ZrHf₃O₈ (space group Immm); PBE; B_0 209 GPa